Computed values

Q: What does PBEsol+DMFT give for Ti2VW (Fm-3m)?
A: The largest long-lived d-shell local moment in the paramagnetic state is 1.721 μ_B and the maximum equal-time d-shell moment is 2.463 μ_B.